Simulation summary

crystal, symmetry, functional, remark, result
InAlAsSb, R3m, HSE06, -, computed band gap 0.34 eV
Heusler Co2GaV, -, SCAN, "doubtful: the average over energy may be far from the value at the Fermi level itself, and can even change the other way", spin polarisation near the Fermi level 76.18 %